Calculated properties

## Be atom inserted into amorphous Ta$_{40}$W$_{35}$Si$_{25}$, relaxed from the largest voids, site-averaged
RPBE on r2SCAN geometries results
remark: not checked against measurements; a learned potential made the glass; the glass settled further at some sites
E$_{sol}$ (ref. bulk Be): -0.10 eV

## hydroxylated monoclinic HfO$_2$ (001) facet with 7.6 μ-OH groups per nm², surface Hf atom (bonded to 6 O, and to F of the adsorbate; 1.1 Å below the adsorbate-free surface's top heavy atom) beside intact adsorbed MoF6, surface coverage 0.95 nm⁻²
PBEsol ΔSCF on r2SCAN+rVV10 geometries results
remark: its lab check passed, but had no case like this; its calibration, in a metal, may not carry over; at best metastable, as a reacted form is lower; less sure for a transition metal in a compound
Hf 4f7/2 core ionization energy (relative to the vacuum level of the surface with no adsorbate, calibrated using one experimental peak): 21.42 eV